DFT results

Q: What does DD-PBE0 give for Cs₂SrCdCl₆ [Fm-3m] (ε_biax = -1.6% in the (110) plane)?
A: The calculated minimum direct band gap is 7.503 eV.

Task: estimate the RPA@r2SCAN result for MoVSe4 [P-6m2].
Answer: ΔHf -0.76 eV/atom

Task: estimate the r2SCAN+rVV10 result for cubic double perovskite Ba₂ScTaO₆.
Answer: volume per atom 13.8 Å^3/atom

Q: What does PET-OMAD-S (machine-learned potential) give for B₅N₃PAs [Imm2] (ε_biax = +1.5% in the (100) plane)?
A: The average lattice thermal conductivity at 300 K is 70.22 W/(m K) and the κl,avg (300 K, no isotope scattering) is 74.07 W/(m K).